Computed values

| Compound | Symmetry | System | Theory | Remark | Result |
|---|---|---|---|---|---|
| solid Ti(C8H14NO2)2(NEt2)2 (C8H14NO2 has SMILES COCCN=C(C)C=C(C)[O-]) | - | molecular crystal, space group P21/c, 4 formula units per primitive cell, hypothetical packing copied from the Zr analogue | rev-vdW-DF2 | this method missed its lab check on differences between like compounds; this functional's sublimation energies depend on the pseudopotentials | static sublimation energy without vibrational contributions 154.0 kJ mol⁻¹; ΔH_subl at 298 K (est., static energy less 2RT) 149.0 kJ mol⁻¹; cohesive energy of the crystal relative to unrelaxed molecules 165.7 kJ mol⁻¹; energy of the gas-phase optimised molecule relative to the isolated molecule in its crystal conformation -11.7 kJ mol⁻¹ |
| amorphous In-Ga-Zn oxide (In:Ga:Zn = 3:2:1) | - | Ga atom (bonded to 4 O; to 6 O without the defect; 2.57 Å from the defect) at an O vacancy holding one H (charge +1; as H on metal; the missing O was bonded to 1 In, 2 Ga and 1 Zn; nearest metals Ga at 1.9 Å, In at 2.4 Å, Zn at 2.5 Å, Ga at 2.6 Å and Ga at 3.5 Å) | r2SCAN | not checked against measurements; a learned potential made the glass; without the cell's charged background, about 0.2 eV higher per unit of positive charge; with the core hole its sign may differ | Ga 1s binding energy shift in the initial-state approximation, relative to the Ga mean in the pristine film 0.56 eV; change in the atom's initial-state Ga 1s binding energy on introducing the defect 0.34 eV |
| reaction Cu(hfac)(cod)* → Cu(hfac)* + cod* on Al-terminated θ-CuAl2(001) precovered with 21.9 Cu per nm² | - | 1.83 nm² cell, cod: 1,5-cyclooctadiene, hfac: hexafluoroacetylacetonate | harmonic transition-state theory on optB88-vdW//rev-vdW-DF2 | the same calculation in rev-vdW-DF2 missed its lab check on clean surfaces' barriers; the barrier may be far too high, as the path may not begin at the reactant's lowest pose; counts from the reactant's rearranged layer; the top may be too high, as its layer is in a higher form than the reactant's; the layer is metastable; only an estimate, as no saddle converged; may be too fast, as any rise to the separated fragments isn't counted | log10 of the reactive sticking coefficient at 300 °C 0.0 |
| amorphous 2:1:2 indium-gallium-zinc oxide | - | O atom (neighbours Ga at 1.83 Å (which has 4 O), Zn at 1.97 Å (3 O), In at 2.13 Å (4 O); 2.75 Å from the defect) at an O vacancy (charge 0; the missing O was bonded to 2 In and 1 Zn; nearest metals In at 1.7 Å, In at 1.9 Å, Zn at 2.0 Å, Zn at 2.9 Å and Ga at 3.6 Å) | r²SCAN with a full core hole | such values missed their lab check; a learned potential made the glass | O K-edge XANES onset shift (same atom, with defect minus without) -0.31 eV; defect-induced shift of the same atom's O K-edge absorption centroid -0.13 eV |
| β-Si3N4(0001) with NH2 at 6.0 × 10¹⁴ cm⁻² and NH at 6.0 × 10¹⁴ cm⁻² | - | reaction N-Ta(NtBu)(NEt2)2* + NH3 + NH3 → N-Ta(NtBu)(NH2)(NEt2)* + HNEt2 + NH3 (co-reactant's ligand exchange; following N-H* + Ta(NtBu)(NEt2)3 → N-Ta(NtBu)(NEt2)2* + HNEt2; the grafted Ta is bonded to one NH of the surface), 1.50 nm² supercell | r²SCAN+rVV10 | - | H-N distance at the transition state (a bond that the reaction forms, shorter of two) 1.15 Å; H-N distance at the transition state (a bond that the reaction forms, longer of two) 1.48 Å; TS bond length of the new Ta-N bond 2.20 Å; transition-state N-H bond length, shorter of the two bonds broken 1.16 Å; transition-state N-H bond length, longer of the two bonds broken 1.52 Å; saddle-point distance R(Ta···N) of the bond broken in the reaction 2.27 Å |
| (0001) face of α-quartz SiO2 with 9.7 geminal silanols per nm², after 6.3 OH per nm² were substituted by Cl | - | reaction OH(surface) + HCl(g) → Cl(surface) + H2O(g), 1.44 nm² surface cell | r²SCAN+rVV10 | not checked against measurements; a rebuilt layer, which a real surface needn't reach | interval-averaged reaction energy (coverage from 3.5/nm² to the current coverage) 0.45 eV |
| monoclinic hafnium oxide | - | lutetium dopant on a hafnium site, charge +1, spin 1, about C1 symmetry, nucleus: O with 2 Hf at 2.14 to 2.17 Å and 1 Lu at 2.35 Å, with the most spin | PBEsol on HSE06 geometries | a lower, rearranged state exists | isotropic part of the ¹⁷O hyperfine tensor -9.94 MHz; axial component of the ¹⁷O hyperfine tensor, (A∥ − A_iso)/2 -36.9 MHz; ¹⁷O quadrupole coupling constant -8.30 MHz; net unpaired spin inside the atomic Voronoi polyhedron 0.520 electrons |
| anatase titanium dioxide | - | yttrium dopant on a titanium site, overall spin moment 2 μB when the defect charge is +1, 1 μB when it is 0 | HISS | the same atoms are lower as another defect; such values missed their lab check | vertical emission energy for radiative capture of an electron by the defect in charge state +1 1.27 eV |
| (111) face of TiN with NH filling all positions of the missing next nitrogen layer | - | N atom (in C6H18N3Ti; bonded to 2 C and Ti; accepting an H bond from N; one of 2 alike) of the adsorbed product of the step N-Ti(NEtMe)3* + NH3 → N-Ti(NH2)(NEtMe)2* + HNEtMe (earlier: Ti(NEtMe)4 binds at N-H and loses NEtMe as HNEtMe), adsorption density 1.08 nm⁻² | RPBE ΔSCF on r²SCAN+rVV10 geometries | its lab check passed, but had no case like this; an idealized termination; the product may have lower forms; the hole is probably overscreened in this small cell | EB(N 1s) (EF = 0, calibrated to one experimental line) 397.87 eV; N 1s CLS relative to the substrate component 0.65 eV |
| HfSiO4 | I41/amd | Ti on Hf's site next to a vacancy of Si, in its lowest form at each charge | HSE06 | the supercell may bias an open shell's anisotropy; not checked against measurements | P_min (q = -1, EF at VBM), lowest principal value of the elastic dipole tensor Pij (P > 0 for expansion) 0.2 eV; P2 (principal elastic dipole components ordered P1 ≤ P2 ≤ P3, positive = expansive), q = -1, EF = E_VBM 5.6 eV; largest principal value of the elastic dipole tensor in charge state -1 with the Fermi level at the VBM (positive for lattice expansion) 8.9 eV |
| HCOOH* dissociation to HCOO* + H* on I/Mo(110) with 5.3 I atoms/nm² | - | surface cell area 1.12 nm² | RPBE//rev-vdW-DF2 | the layer rearranges into a higher form than its reference, and a lower one may exist; any barrier to entering the layer is left out; the top lies below the separated reactants or products | apparent activation energy relative to the gas-phase reactant 0.45 eV |
| GaSb (F-43m) with Zn on 6.25% of the Ga sites (1.1×10²¹ cm⁻³) | - | periodic array of neutral dopants, at the undoped r2SCAN+rVV10 lattice, no spin-orbit coupling | TASK on r²SCAN geometries | not checked against measurements | penetration of the Fermi level into the valence band 0.400 eV; E_CBM − EF 1.306 eV |